DFT results

1. In2TeS in Pmn21, (110) surface, 9.4 Å film: DFT-PBEsol ionization energy 4.98 eV
2. rhombohedral Tl3AsSe3 (thallium arsenic selenide) in R3m, #160, (11-20) surface, 4.9 Å film: DFT-PBEsol ionization energy 4.53 eV
3. monoclinic HfGeN2O (010) surface in Cc, #9, 12.3 Å film: DFT-r2SCAN ionization energy 4.99 eV
4. orthorhombic SrCuCo2F8 (010) surface in Cmmm, #65, 10.8 Å film: DFT-r2SCAN ionization energy 5.67 eV
5. tetragonal Pb4SnSSe4 (100) surface in I4/m, #87, 4.8 Å film: DFT-PBEsol ionization energy 4.38 eV
6. Pt3SeS5, antimony-for-platinum substitution (next to 6 S) in a sheet, 1 in 9: rev-vdW-DF2 (remark: doubtful) ionization energy 4.76 eV
7. cubic Cs2AgIrCl6 (110) surface in Fm-3m, #225, 7.1 Å film: DFT-r2SCAN ionization energy 5.71 eV
8. tetragonal Zn2OS (110) surface in I-42d, #122, 5.2 Å film: DFT-r2SCAN ionization energy 6.24 eV
9. tetragonal K4AgCl5 (100) surface in I4, #79, 14.3 Å film: DFT-r2SCAN ionization energy 5.35 eV
10. rhombohedral KLuO2 (11-20) surface in R-3m, #166, 6.7 Å film: DFT-r2SCAN ionization energy 3.79 eV
11. orthorhombic CsRb4I5 (001) surface in Immm, #71, 13.0 Å film: DFT-PBEsol ionization energy 5.18 eV
12. InSb3STe5 in Cm, sheet, 1 layer: rVV10 (remark: doubtful) ionization energy 5.26 eV
13. trigonal CaZn2Bi2 (10-11) surface in P-3m1, #164, 10.4 Å film: r2SCAN+SOC ionization energy 3.59 eV
14. orthorhombic GeO (germanous oxide) in Pca21, #29, atomically thin sheet, 2 layers: LAK ionization energy 5.57 eV
15. Ga2GeSe in I-42d, (110) surface, 8.1 Å film: DFT-r2SCAN ionization energy 5.03 eV
16. TeO3 (tellurium(VI) oxide), nitrogen-for-oxygen substitution in a sheet, 1 in 24: DFT-PBEsol ionization energy 8.65 eV
17. hexagonal NiCl2 (nickel dichloride) in P63mc, #186, atomically thin sheet, 2 layers: DFT (LDA) ionization energy 6.29 eV
18. In5N2P3 in Cm, (010) surface, 3.9 Å film: HISS ionization energy 6.31 eV
19. InGaAlAs3 in P3m1, (11-20) surface, 10.3 Å film: DFT-PBEsol ionization energy 5.06 eV
20. tetragonal LiCl (lithium chloride) in P42/mnm, #136, (100) surface, 13.1 Å film: DFT-r2SCAN ionization energy 7.88 eV
21. tetragonal Cd2SSe (110) surface in I-42d, #122, 4.2 Å film: vdW-DF-cx ionization energy 5.95 eV
22. orthorhombic ZnSe (zinc monoselenide) in Pmmn, #59, (100) surface, 8.0 Å film: DFT-PBEsol ionization energy 5.87 eV; vs lab value: ZnSe (F-43m): ionisation energy = 6.7 eV (approximate value)
23. orthorhombic LuAlO3 (lutetium orthoaluminate) in Pnma, #62, (001) surface, 5.1 Å film: DFT-HSE06 ionization energy 6.81 eV
24. trigonal K2Pb2AsSb (11-20) surface in P3m1, #156, 8.8 Å film: DFT-HSE06 ionization energy 2.92 eV
25. orthorhombic TaO2I in Cmcm, #63, atomically thin sheet, 2 layers: HSE12s ionization energy 6.20 eV
26. PbB2Se4 in I422, (100) surface, 14.8 Å film: DFT-PBEsol ionization energy 5.50 eV
27. rhombohedral In2S2Se in R-3m, #166, atomically thin sheet, 2 layers: HSE06+D3 (remark: doubtful: the cells may differ in a second way, such as a distortion that only some of them made, so their differences needn't come from the stated change) ionization energy 6.88 eV
28. rhombohedral ZnGaAsS (11-20) surface in R3m, #160, 13.7 Å film: DFT-HSE06 ionization energy 5.75 eV
29. tetragonal CsLiCl2 (100) surface in P4/nmm, #129, 12.1 Å film: DFT-r2SCAN ionization energy 6.46 eV
30. triclinic In2Te3 (indium sesquitelluride) in P1, #1, atomically thin sheet, 2 layers: rVV10 (remark: doubtful) ionization energy 5.34 eV
31. trigonal Ga3AlPAs3 (11-20) surface in P3m1, #156, 9.9 Å film: DFT-r2SCAN ionization energy 5.53 eV
32. monoclinic Mg5CdS6 (010) surface in C2/m, #12, 5.5 Å film: DFT-r2SCAN ionization energy 4.57 eV